Calculated properties

Calculations on Ba4ZrSb4 (space group P-1) (temperature: 300) with Boltzmann equation in r²SCAN yield a direction-averaged lattice contribution to the thermal conductivity at room temperature from Boltzmann transport theory at the r2SCAN level of 0.46 W m⁻¹ K⁻¹, a lowest principal lattice thermal conductivity at room temperature from the phonon Boltzmann equation with r2SCAN force constants of 0.37 W m⁻¹ K⁻¹, a κL anisotropy (max/min) at room temperature from the r²SCAN phonon BTE of 1.46, a mean fractional phonon linewidth ⟨Γ/ω⟩ at room temperature from r²SCAN of 3.3 % and a r2SCAN coherence fraction κC/(κP + κC) at room temperature of 31 %.
Calculations on Li2Nb4O11 (space group Cc) with HSE06 hybrid DFT yield an atomic volume of 12.1 A^3/atom.
With r²SCAN+rVV10, we obtain for the BiTeSe3(11-1) surface (space group P21/m) (remark: perhaps lowered by a distortion) a specific surface energy of 0.20 J/m².
Calculations on Ca4SbBr5 (space group C2/m) with strained cells' levels (r²SCAN, without spin-orbit coupling) yield a deformation potential constant for holes of 3.2 eV.
Calculations on MnScGaS4 (space group Pnma) with r2SCAN meta-GGA yield a modulus of rigidity (G) of 32 GPa and a Young's modulus of elasticity of 82 GPa.
Calculations on Na3SnBi2 (space group Pmma) with r²SCAN+rVV10 yield a difference in reflectivity between polarization directions at a wavelength of 1064 nm of 34 points.
With evGW0, we obtain for Y3Sn2SbTe8 (space group C2/m) a calculated band gap of 1.80 eV.
Calculations on La2BiOF (space group I-4m2) with r2SCAN meta-GGA yield a formation energy per atom of -2.95 eV per atom.
With r2SCAN meta-GGA, we obtain for alpha-MoB2 a magnetization M of 0.00 μB per atom.
With r2SCAN meta-GGA, we obtain for HfAl4C4 (space group R3m) a formation energy per atom of -0.31 eV per atom.
With r2SCAN meta-GGA, we obtain for LiBi3 (space group Pmmm) a formation energy per atom of -0.13 eV per atom.
Calculations on HfOCl2 (space group Immm) with r²SCAN+rVV10 yield a modulus of rigidity (G) of 32 GPa and a Young's modulus of elasticity of 77 GPa.
Calculations on CuAsTe (space group C2/c) with r²SCAN+rVV10 yield a magnetization M of 0.00 μB per atom.
Calculations on Cs2SnTe4 (space group Pnma) with r²SCAN+rVV10 yield a magnetization M of 0.00 μB per atom.
With r2SCAN meta-GGA, we obtain for NaNbSiO5 (space group Pna21) a formation energy per atom of -2.81 eV per atom.
Calculations on the A15 Ti3Sb(310) surface with r2SCAN meta-GGA yield a specific surface energy of 1.66 J/m².
With r²SCAN+rVV10, we obtain for In5Te6 (space group R-3m) a bulk modulus K of 35 GPa.
Calculations on Y3Ga8C6 (space group P6/mmm) with rev-vdW-DF2 yield a formation energy per atom of -0.28 eV per atom.
With optB86b-vdW, we obtain for Ge3As2 (space group R-3m) a magnetization M of 0.00 μB per atom.
With DD-RSH-CAM, we obtain for beta-SiC a calculated DD-RSH-CAM Eg(min. direct) − Eg(fundamental) of 3.51 eV.
Calculations on rocksalt BaSe with r²SCAN+rVV10 yield a formation energy per atom of -2.40 eV per atom. Experiment gives BaSe (Fm-3m) a formation enthalpy of -364 kJ/mol (cubic).
Calculations on Si2OS3 (space group P-31m) with r²SCAN+rVV10 yield a formation energy per atom of -1.28 eV per atom.
Calculations on CsNaHgTe2 (space group Pnma) (temperature: 300) with Boltzmann equation in PET-MAD, on a structure that the potential relaxed and DFT didn't yield an average phonon linewidth-to-frequency ratio at room temperature from the Boltzmann transport equation with a machine-learned interatomic potential of 9.91 %.
With r²SCAN+U, we obtain for BiNiO4 (space group I41md) a formation energy per atom of -0.92 eV per atom.